Crystal	Symmetry	System	Method	Remark	Result
bare Cu(111)	-	band of the bend of CH bonded to two C and Cu (the 8th highest in wavenumber of 8 such; one mode per cell) at the reacting site after the step RuCp2 → Ru(C5H5)* + C5H5*, 0.9 nm² cell	DFT (PBEsol)	such values missed their lab check in r2SCAN+rVV10; the product may have lower forms	harmonic wavenumber 663 cm-1
OH-covered monoclinic HfO₂(-111) (2.3 terminal OH nm⁻², 2.3 bridging OH nm⁻²)	-	band of the Hf-O stretch of OH bonded to two Hf (mixed with the bend of OH bonded to two Hf; antisymmetric Hf-O stretch of O bonded to four Hf; the higher in wavenumber of 2 such; one mode per cell) at the reacting site after the step O-HfCl3* + H2O → O-HfCl2(OH)* + HCl (earlier: HfCl4 binds at O-H and loses Cl as HCl), supercell cross-section 1.3 nm²	rev-vdW-DF2	such values missed their lab check in r2SCAN+rVV10; the product may have lower forms	harmonic wavenumber 593 cm-1
α-cristobalite SiO₂(101) slab bearing 4.9 single silanols (≡Si-OH) per square nanometer of surface	-	band of the O-H stretch of hydrogen-bonded OH bonded to Ge (mixed with the O-H stretch of hydrogen-bonded OH bonded to Si; the lower in wavenumber of 2 such; one mode per cell) at the reacting site before the step Ge-O-H* + Hf(NMe2)4 → Ge-O-Hf(NMe2)3* + HNMe2 (earlier: GeCl4 binds at O-H and loses Cl as HCl, then H2O replaces the grafted group's Cl with OH, releasing HCl (three times)), supercell cross-section 1.6 nm²	DFT (PBEsol)	such values missed their lab check in r2SCAN+rVV10	harmonic wavenumber 3005 cm-1
bixbyite diindium trioxide	Ia-3	W incorporated on the In sublattice neighboring N incorporated on the O sublattice (WIn–NO), charge +2, C1 symmetry, local vibrational mode: the 5th highest of 6, in a phonon gap	DFT (r2SCAN)	its lab check passed, but had no case like this	harmonic wavenumber 276 cm-1; harmonic wavenumber (¹⁵N in place of ¹⁴N at the defect's N) 274 cm-1
α-germanium	-	P on a lattice site neighboring Al on a lattice site (PGe–AlGe), at the measured lattice, charge 0, C3v symmetry, local vibrational mode: the highest of 3, shared by the defect's Al and P	RPBE	-	harmonic wavenumber (64-site cell, one k-point) 410 cm-1
3C-carborundum	F-43m	P incorporated on the Si sublattice neighboring B incorporated on the Si sublattice (PSi–BSi), 3C polytype, charge 0, Cs symmetry, local vibrational mode: the 3rd highest of 4, in a phonon gap	PBEsol at r2SCAN's lattice	its lab check passed, but had no case like this	harmonic wavenumber 707 cm-1
monoclinic zirconium(IV) oxide	P2₁/c	Si incorporated on the Zr sublattice neighboring Ga incorporated on the Zr sublattice (SiZr–GaZr), charge -1, C1 symmetry, local vibrational mode: the highest of 3	DFT (r2SCAN)	its lab check passed, but had no case like this	harmonic wavenumber 888 cm-1; harmonic wavenumber (³⁰Si in place of ²⁸Si at the defect's Si) 877 cm-1
wurtzite gallium mononitride	P6₃mc	Li incorporated on the Ga sublattice neighboring In incorporated on the Ga sublattice (LiGa–InGa), charge -2, Cs symmetry, local vibrational mode: the 3rd highest of 9, mostly of atoms other than the defect's Li	HSE06 at r2SCAN's lattice	may lie within the host's longitudinal optical band	harmonic wavenumber 753 cm-1
wurtzite BeO	P63mc	vacancy of O next to interstitial H, charge -3, C1 symmetry, local vibrational mode: the highest of 3, mainly a stretch of Be-H	HSE06 at r2SCAN's lattice	rough, as the stretch pulls hard on its neighbours	harmonic wavenumber (104-site cell, one k-point) 2080 cm-1
amorphous InGaZnO₄ slab bearing 6.9 OH per square nanometer of surface	-	band of the bend of OH bonded to Al and In (the lower in wavenumber of 2 such; one mode per cell) at the reacting site after the step O-H* + O-AlCl2* → (O)2AlCl* + HCl (earlier: AlCl3 monomer binds at O-H and loses Cl as HCl), supercell cross-section 1.2 nm²	r2SCAN+rVV10	such values missed their lab check in r2SCAN+rVV10; one small patch, and a learned potential made the glass; other bonds also changed, which the equation doesn't show; the product may have lower forms; less sure, as it couples to atoms that were held	harmonic wavenumber 414 cm-1; harmonic wavenumber with D in place of H 347 cm-1
β-Si₃N₄(0001) with NH₂ and NH coverages of 6.0 and 6.0 nm⁻²	-	band of the bend of CH bonded to two C and Ru (mixed with the skeletal bend at CH bonded to two C and Ru; the 4th highest in wavenumber of 4 such; 6 modes per cell) at the reacting site after the step N-H* + Ru(EtCp)(dmpd) → N-Ru(EtCp)* + Hdmpd (dmpd = 2,4-dimethylpentadienyl), supercell cross-section 1.5 nm²	DFT (PBEsol)	such values missed their lab check in r2SCAN+rVV10; the product may have lower forms	harmonic wavenumber (intensity-weighted mean) 838 cm-1
Ru(0001), with a quarter layer of O in hcp hollows (2×2)	-	band of the bend of CH bonded to two C and Ru (mixed with the C-C stretch of CH bonded to two C and Ru; the highest in wavenumber of 5 such; 3 modes per cell) at the reacting site after the step RuCp2 → C10H9Ru* + H* (RuCp2 dissociates at a C-H bond of a ring), supercell cross-section 1.0 nm²	DFT (PBEsol)	such values missed their lab check in r2SCAN+rVV10; the product may have lower forms	harmonic wavenumber (intensity-weighted mean) 1391 cm-1
p(2×2) asymmetric-dimer phase of bare Si(100)	-	band of the Si-Cl stretch of Cl bonded to Si (one mode per cell) at the reacting site after the step SiMe3Cl → SiMe3* + Cl*, supercell cross-section 1.2 nm²	r2SCAN+rVV10	the product may have lower forms	harmonic wavenumber 512 cm-1; harmonic wavenumber with D in place of H 511 cm-1
cubic yttrium sesquioxide	Ia-3	Y monovacancy neighboring N incorporated on the O sublattice (VY–NO), charge -3, C1 symmetry, local vibrational mode: the only one found about its light atoms	DFT (r2SCAN)	its lab check passed, but had no case like this; may lie within the host's longitudinal optical band	harmonic wavenumber 627 cm-1
wurtzite aluminium nitride	P6₃mc	Y incorporated on the Al sublattice neighboring B incorporated on the Al sublattice (YAl–BAl), charge 0, Cs symmetry, local vibrational mode: the 3rd highest of 3, mostly of atoms other than the defect's B, in a phonon gap	HSE06 at r2SCAN's lattice	its lab check passed, but had no case like this	harmonic wavenumber 604 cm-1
Mo(110), with half a layer of O in threefold hollows (2×1)	-	band of the bend of OH bonded to three Mo (mixed with the Mo-O stretch of OH bonded to three Mo; the lower in wavenumber of 2 such; one mode per cell) at the reacting site after the step H2O → OH* + H* (H2O dissociates at a bond to H), 1.1 nm² cell	rev-vdW-DF2	such values missed their lab check in r2SCAN+rVV10; the product may have lower forms	harmonic wavenumber 589 cm-1
2H-tungsten(IV) selenide	-	O incorporated on the Se sublattice neighboring Nb incorporated on the W sublattice (OSe–NbW), 2H polytype, at the measured lattice, charge -1, Cs symmetry, local vibrational mode: the highest of 5	hybrid DFT (HSE06)	-	harmonic wavenumber 534 cm-1
hydroxylated α-Al₂O₃(0001) (15.3 bridging OH/nm²)	-	band of the Al-O stretch of OH bonded to two Al (3 modes per cell) at the reacting site after the step O-H* + HfCl4 → O-HfCl3* + HCl, supercell cross-section 1.4 nm²	r2SCAN+rVV10	such values missed their lab check in r2SCAN+rVV10; the product may have lower forms; less sure, as it couples to atoms that were held	harmonic wavenumber (intensity-weighted mean) 699 cm-1
zinc blende gallium monoarsenide	-	Li interstitial neighboring Be incorporated on the Ga sublattice (Liᵢ–Be(Ga)), charge 0, C3v symmetry, local vibrational mode: the 2nd highest of 4, 2-fold degenerate	RPBE at r2SCAN's lattice	may depend on the cell's size and k-points	harmonic wavenumber 446 cm-1
cubic carbon	Fd-3m	interstitial C (Cᵢ), charge +1, D2 but nearly D2d symmetry, local vibrational mode: the 2nd highest of 2	HSE06 at r2SCAN's lattice	-	harmonic wavenumber 1539 cm-1
clean Si₀.₅Ge₀.₅(001)-(2×1) surface	-	band of the scissor of SiH2 bonded to two Si (mixed with the antisymmetric deformation of SiH3 bonded to Si; one mode per cell) at the reacting site after the step Si2H6(g) → Si2H5* + H* (at the two atoms of one dimer (bare Si and bare Si)), supercell cross-section 2.5 nm²	r2SCAN+rVV10	the product may have lower forms	harmonic wavenumber 907 cm-1; harmonic wavenumber with D in place of H 655 cm-1
zinc blende gallium monophosphide	F-43m	Ga monovacancy neighboring O incorporated on the P sublattice (VGa–OP), charge 0, C3v symmetry, local vibrational mode: the 2nd highest of 2, in a phonon gap	PBEsol at r2SCAN's lattice	its lab check passed, but had no case like this	harmonic wavenumber (64-site cell, one k-point) 268 cm-1
bare Ir(111)	-	band of the Ir-O stretch of O bonded to Ir and Mo (one mode per cell) at the reacting site after the step MoO2Cl* → MoO2* + Cl* (earlier: MoO2Cl2 dissociates at its bond to Cl), 1.0 nm² cell	rev-vdW-DF2	such values missed their lab check in r2SCAN+rVV10; the product may have lower forms	harmonic wavenumber 351 cm-1
tetragonal germanium(IV) oxide	-	H interstitial neighboring As incorporated on the Ge sublattice (Hᵢ–As(Ge)), charge 0, C1 symmetry, local vibrational mode: the highest of 2, mainly a stretch of O-H	DFT (r2SCAN)	-	harmonic wavenumber 3413 cm-1; harmonic wavenumber (D in place of the defect's H) 2484 cm-1; harmonic wavenumber (¹⁸O in place of ¹⁶O at an O 0.98 Å from the defect's H) 3402 cm-1